DFT results

- Ni4GeSi (Pmn21): PBEsol energy of formation -0.5 eV/atom
- IrV3O8 (C2/m): PBEsol energy of formation -2.0 eV/atom
- rutile hafnium(IV) oxide (P4_2/mnm, No. 136): PBE (remark: doubtful: it includes the strain energy of another functional's geometry) energy of formation -3.5 eV/atom; vs measured: HfO2 (monoclinic, P21/c): formation enthalpy = -1113 kJ/mol (298 K)
- AlAuMn2 (P4/mmm, No. 123): PBEsol energy of formation 0.0 eV/atom
- BrCs2F (R-3m, No. 166): revPBE+D3(BJ) energy of formation -2.3 eV/atom
- Si4TaTi (Amm2, No. 38): PBE energy of formation -0.4 eV/atom
- Hf7CN6 (R-3m): vdW-DF (remark: doubtful: it includes the strain energy of another functional's geometry) energy of formation -1.8 eV/atom
- BaCaMn2O6 (P-6m2): PBE energy of formation -2.2 eV/atom
- AlGa5N6 (P31m, No. 157): PBE (remark: doubtful: it includes the strain energy of another functional's geometry) energy of formation -0.5 eV/atom
- Co7Ge6Ti4 (Im-3m, No. 229): SevenNet-0 (machine-learned potential) energy of formation -0.6 eV/atom
- ordered Sc0.375In0.25Al0.375N (Cm, No. 8), Cm order with 50% unlike pairs: PBEsol energy of formation -1.1 eV/atom
- Ta2RuFe (P4/mmm): RPBE (remark: doubtful: it includes the strain energy of another functional's geometry) energy of formation -0.2 eV/atom
- C3HfN3Ti5 (Pm, No. 6): PBE energy of formation -1.3 eV/atom
- C6GeSi5 (P3m1, No. 156): PBE energy of formation -0.2 eV/atom
- C7GeSi8 (Pm, No. 6): PET-OMAD-S (machine-learned potential) energy of formation -0.1 eV/atom
- ordered Ga0.75In0.25N (Cm, No. 8): r2SCAN+D3(BJ) (remark: doubtful: it includes the strain energy of another functional's geometry) energy of formation -0.5 eV/atom
- PbSi2 (P3m1, No. 156): PBEsol energy of formation 0.4 eV/atom
- ordered AlAs0.875Sb0.125 (Pm, No. 6): LDA (remark: doubtful: it includes the strain energy of another functional's geometry) energy of formation -0.4 eV/atom
- BaPbS6Ti2 (P4/mmm, No. 123): LDA (remark: doubtful: it includes the strain energy of another functional's geometry) energy of formation -1.4 eV/atom
- Ti2PtAu (P4/mmm): RPBE energy of formation -0.6 eV/atom
- Cr3Li2NbO8 (R-3m, No. 166): revPBE (remark: not the ground state; doubtful: it includes the strain energy of another functional's geometry) energy of formation -2.2 eV/atom
- ordered Cd0.5Hg0.5Se0.5Te0.5 (P3m1, No. 156): PBEsol energy of formation -0.3 eV/atom
- Co4Ta2Nb2Si7 (I4/mmm): PBE energy of formation -0.7 eV/atom
- ZnLu2S4 (Fd-3m): PBE (remark: doubtful: it includes the strain energy of another functional's geometry) energy of formation -1.7 eV/atom
- ordered Ti0.5Zr0.5O2 (Cmmm, No. 65): PBEsol energy of formation -3.3 eV/atom; vs measured: ZrTiO4 (Pbcn): formation enthalpy = -2024.1 kJ/mol (298 K)
- BSb2Sc (Cm, No. 8): PBE energy of formation -0.2 eV/atom
- NiAs-type aluminium arsenide: PBEsol energy of formation -0.3 eV/atom; vs measured: AlAs (zincblende, F-43m): formation enthalpy = -116.3 kJ/mol (300 K)
- Ta2VC3 (Immm): PBEsol energy of formation -0.6 eV/atom
- CaMgMnO4 (Fmm2, No. 42): PBEsol energy of formation -2.3 eV/atom
- ordered Hg0.5Zn0.5Te (P-4m2, No. 115): PBEsol energy of formation -0.3 eV/atom
- Hf5Al2C3 (R-3m): PET-OMat-S (machine-learned potential) energy of formation -0.8 eV/atom
- fluorite-type SnO2 (Fm-3m): r2SCAN energy of formation -1.7 eV/atom; vs measured: SnO2 (tetragonal, P42/mnm): formation enthalpy = -580.7 kJ/mol (298 K)